compound  symmetry  method  result
Y3Zn2In  P4/mmm  DFT (LDA)  density of states N(E) averaged over approximately E_F ± 0.4 eV 0.787 states/eV per atom
CsCaInBr2Cl4  No. 5  DD-r2SCANH  calculated lowest direct band-gap energy E_dir 6.783 eV